DFT results

| formula | symmetry | case | functional | work function [eV] | measured |
|---|---|---|---|---|---|
| cubic Th3Ni3Sn4 | No. 220 | (110) face, without spin polarization | r²SCAN | 3.85 | - |
| Re2C | P63/mmc | (0001) surface | r²SCAN | 5.94 | - |
| YNi2Ga5 | Immm | (121) surface, no spin | GGA-PBEsol | 4.28 | - |
| tetragonal Hf4Al5 | No. 139 | (100) face | r²SCAN | 3.61 | - |
| Cu4Te5S | Pmmn | (100) surface | r²SCAN | 5.08 | - |
| triclinic Hg4In3 | No. 2 | (110) face | r²SCAN | 3.98 | - |
| Sc3AsS2 | Immm | (010) surface | r²SCAN | 3.01 | - |
| orthorhombic La2NiN | No. 63 | (111) face, without spin polarization | r²SCAN | 2.38 | - |
| orthorhombic MnPd2 | No. 62 | (012) face | r²SCAN | 4.42 | - |
| tetragonal Ta2NbB2 | No. 127 | (211) face | r²SCAN | 3.99 | - |
| C40 TaSi2 | P6422 | (11-20) surface | r2SCAN+rVV10 | 4.36 | TaSi2 (P6222): work function = 4.71 eV (298 K) |
| orthorhombic SmMg2Ga4 | No. 71 | (001) face | r²SCAN | 3.79 | - |